Simulation summary

Calculations on Nb replacing C in 4H-silicon carbide (4H structure, niobium relaxes away from the quasi-cubic carbon site, net charge +1, 1 × 10^20 defects/cm^3, ignoring scattering by free carriers, mean over all directions) with PBEsol (partly with r2SCAN force constants) + T-matrix and Boltzmann transport (remark: the same calculation in r2SCAN missed its lab check on dopants that give free carriers; from a small supercell, whose images affect the defect strongly) yield a lattice thermal conductivity at room temperature with defect scattering from the mass difference only of 167 W/mK.